## Si0.5Ge0.5(100)-2×1 surface with one chlorine atom bonded to each end of every dimer, reaction Cl* + PH2(tBu) → H* + PH(tBu)Cl (PH2(tBu) = (tert-butyl)phosphine), 1.22 nm² supercell
r2SCAN+rVV10 results
remark: one random arrangement of the alloy
d_TS(P–Cl) of the bond formed in the reaction: 2.85 angstrom
d_TS(H–Ge) of the bond formed in the reaction: 1.67 angstrom
P–H separation at the saddle point for the bond that breaks: 1.77 angstrom
lower limit of the transition-state imaginary frequency: 374 cm⁻¹